Q: What does GGA-PBEsol give for a neutral Ba vacancy (VBa) in BaAg2Al2 (space group I4/mmm, no. 139) (25-atom supercell)?
A: The N(E) within ~0.4 eV of E_F is 0.560 states/eV per atom.

Task: estimate the DD-RSH-CAM result for a Cu dopant on a Pd site (CuPd) in K2PdS2 (space group Immm, no. 71) (sublattice concentration 1/7).
Answer: calculated largest gap near E_F 2.853 eV, calculated occupied-unoccupied gap 2.853 eV, total magnetic moment per cell 1 μB and max. atomic spin moment m_s 0.721 μB